With PET-OMAD-S (machine-learned potential), we obtain for a sheet of SSc₂SeTe an energy of mixing from Sc2SeTe2 and Sc2SeS2 as such sheets of 41.90 meV/atom.

Calculations on a sheet of S₅Sc₆Se₃Te with HSE03 (remark: doubtful: it includes the strain energy of another functional's geometry) yield an energy of mixing from Sc2SeTe2 and Sc2SeS2 as such sheets of 4.503 meV/atom.